Computed values

Hf6CoTe2 (P-62m), with the lattice vectors of Hf6CoSe2 by WC -> electronic density of states near the Fermi level (within about 0.2 eV) 0.522 states/eV per atom
ScTiPd6 (P4/mmm) by OFR2 (remark: doubtful) -> electronic density of states near the Fermi level (within about 0.2 eV) 0.537 states/eV per atom
ReNi2Pd2Cu3 (P4mm) by PBEsol -> electronic density of states near the Fermi level (within about 0.2 eV) 0.918 states/eV per atom, spin polarisation of the electronic states near the Fermi level 1.00 %, highest spin magnetic moment among all atomic sites 0.679 μB
Au4Ag2Li3 (C2/m) by r2SCAN -> electronic density of states near the Fermi level (within about 0.2 eV) 0.236 states/eV per atom
Co5Al3 (P3m1), with the lattice vectors of Cu5Al3 by HSE06 -> electronic density of states near the Fermi level (within about 0.2 eV) 0.257 states/eV per atom, spin polarisation of the electronic states near the Fermi level 2.03 %, highest spin magnetic moment among all atomic sites 2.337 μB
Zr2Ag2In3Sn (Fmmm) by rMS-RPBEl -> electronic density of states near the Fermi level (within about 0.2 eV) 0.353 states/eV per atom
Y2FeC2 (C2/m), (001) in-plane biaxial strain of -3% by PBEsol -> electronic density of states near the Fermi level (within about 0.2 eV) 0.590 states/eV per atom, spin polarisation of the electronic states near the Fermi level 12.24 %, highest spin magnetic moment among all atomic sites 0.509 μB, E_strain 24.29 meV/atom, average in-plane normal stress (+ tensile, − compressive) -8.654 GPa
Ag (Fm-3m), -0.75% biaxial strain in the (110) plane by SCC-DFTB (tight binding) -> electronic density of states near the Fermi level (within about 0.2 eV) 0.336 states/eV per atom, mean Fermi velocity ⟨v_F⟩ 11.71 10⁵ m/s, E_strain 0.745 meV/atom, average in-plane normal stress (+ tensile, − compressive) -0.872 GPa
PbCd2SeTe2 (I4/mmm) by r2SCAN -> electronic density of states near the Fermi level (within about 0.2 eV) 0.241 states/eV per atom
Pt2Ni (P-3m1) by vdW-DF2 -> electronic density of states near the Fermi level (within about 0.2 eV) 1.390 states/eV per atom, mean Fermi velocity ⟨v_F⟩ 3.259 10⁵ m/s, spin polarisation of the electronic states near the Fermi level -56.03 %, highest spin magnetic moment among all atomic sites 0.922 μB
RuPd4NiSi3 (Amm2) by HISS -> electronic density of states near the Fermi level (within about 0.2 eV) 0.291 states/eV per atom
ZrNb3C2P2 (P3m1) by r2SCAN+rVV10+SOC -> electronic density of states near the Fermi level (within about 0.2 eV) 0.245 states/eV per atom